Calculated properties

HSE06 predicts that InAlS2 [P-1] has a calculated bandgap energy of 0.9 eV.
PBEsol predicts that rhombohedral sodium copper antimonide (Na5CuSb2) [R-3m] has a calculated bandgap energy of 0.4 eV.
PBEsol predicts that cubic PdCu7 intermetallic [Fm-3m] has a calculated bandgap energy of 0.0 eV.
optB86b-vdW predicts that Ba2Ag5BiSe2S4 [C2/m] has a calculated bandgap energy of 0.9 eV.
DD-r2SCANH gives orthorhombic Cs3S2Se2Ta [Fmm2] (-2% (001) biaxial strain) a calculated bandgap energy of 4.6 eV.
optB88-vdW gives BaAgZnIn [R3m] a calculated bandgap energy of 0.0 eV.
r2SCAN predicts that In2Ga4PAs5 [P3m1] has a calculated bandgap energy of 0.4 eV.
GW (G₀W₀@HSE06) predicts that monoclinic ordered In0.5AlGa0.5O3 [Cm] has a calculated bandgap energy of 5.6 eV.
Hartree-Fock predicts that monoclinic magnesium zinc oxide (Mg2ZnO3) [C2/m] has a calculated bandgap energy of 14.3 eV.
GW (G₀W₀@PBEsol) gives trigonal AsCdCl6Tl [P312] (with the lattice vectors of TlCdSbCl6) a calculated bandgap energy of 4.6 eV.
HSE06 gives monoclinic scandium gallium zirconium nitride (Sc2GaZr3N6) [C2/m] a calculated bandgap energy of 0.0 eV.
evGW@r2SCAN gives monoclinic ordered Sc0.5In0.25Al0.25N [Pm] (+1.5% (010) biaxial strain) a calculated bandgap energy of 3.1 eV.